First-principles data

wurtzite AlN [P63mc], Sb on N's site, charge +2, spin 1, about Cs symmetry, nucleus: Al with 3 N at 1.85 to 1.86 Å and 1 Sb at 2.44 Å, 2.44 Å from the atom with the most spin | DD-PBE0 on HSE06 geometries | quadrupole coupling eQVzz/h of ²⁷Al: 11.4 MHz | net spin on the atom (in its Voronoi cell): 0.035 electrons
α-aluminum oxide [R$\bar{3}$c], Ga substitutional on Al adjacent to a Ga substitutional on Al, charge -1, spin 1/2, about C1 symmetry, nucleus: Al with 6 O at 1.80 to 1.99 Å, 3.72 Å from the atom with the most spin | HSE06 (remark: this charge is never the stable one) | quadrupole coupling eQVzz/h of ²⁷Al: -5.03 MHz | field-gradient asymmetry η: 0.44 | net spin on the atom (in its Voronoi cell): 0.003 electrons | net s spin on the atom (in its PAW sphere): 0.001 electrons | net p spin on the atom (in its PAW sphere): 0.001 electrons